First-principles data

Q: What does rev-vdW-DF2 give for the reaction Al(C2H5)3* → Al(C2H5)2* + C2H5* on Al/Ni-terminated NiAl(110) precovered with 2.4 dmap per nm² (1.64 nm² cell, dmap: 1-dimethylamino-2-propoxide) (remark: this method missed its lab check on clean surfaces' barriers; it may split as it lands; the layer has a lower arrangement that the search missed; the saddle has no imaginary mode on a rigid slab)?
A: The transition-state energy relative to the adsorbed reactant is 0.67 eV.